Calculated properties

According to r2SCAN with HSE06's shift, a-Ge₀.₀₈Si₀.₃₄Se₀.₅₈ (remark: a learned potential made the glass) has an index of refraction (n) for 1550 nm light of 2.377.